First-principles data

Hg2SnGeAs4 in I-4, (121) surface / r²SCAN+rVV10 / surface energy 0.6 J/m²
alpha-Mg(20-21) surface / DFT-r2SCAN / surface energy 0.7 J/m² [experiment: Mg (P63/mmc): mean surface energy = 0.79 J/m²]
Na2AlSn(PO4)3(11-1) surface in Cc / DFT-r2SCAN (remark: may be polar) / surface energy 0.8 J/m²
Ti2SnO6(21-31) surface in P-31m / r²SCAN+rVV10 / surface energy 1.4 J/m²
InSb2Se(20-1) surface in C2/m / r²SCAN+rVV10 / surface energy 0.1 J/m²
MnAlSi in I4mm, (110) surface, no spin / DFT-r2SCAN / surface energy 2.1 J/m²
Mg2CdSeS2 in Cmc21, (310) surface / r²SCAN+rVV10 / surface energy 0.6 J/m²
BaCaTi2O6(110) surface in P4/mmm / DFT-r2SCAN (remark: may be polar) / surface energy 3.5 J/m²